According to r2SCAN+U+rVV10, MnCs$_{2}$I$_{4}$ (No. 11) has a splitting between the top valence band and the next same-spin band of 0.01 eV. According to r2SCAN+U, PuFeY$_{2}$O$_{8}$ (No. 65) has a splitting between the top valence band and the next same-spin band of 0.01 eV. According to r2SCAN, W$_{2}$YbLiO$_{8}$ (No. 13) has a splitting between the top valence band and the next same-spin band of 0.00 eV. At the r2SCAN+rVV10 level, PuMnKS$_{3}$ (No. 63) shows a splitting between the top valence band and the next same-spin band of 0.00 eV. At the r2SCAN+U level, NiMn3Cl8 (C222) shows a splitting between the top valence band and the next same-spin band of 0.00 eV. At the r2SCAN+U level, PdNiBeO$_{4}$ (No. 74) shows a splitting between the top valence band and the next same-spin band of 0.34 eV. At the r2SCAN+U level, CoMg$_{6}$O$_{8}$ (No. 225) shows a splitting between the top valence band and the next same-spin band of 0.00 eV. According to r2SCAN, InMnYS$_{3}$ (No. 62) has a splitting between the top valence band and the next same-spin band of 0.00 eV.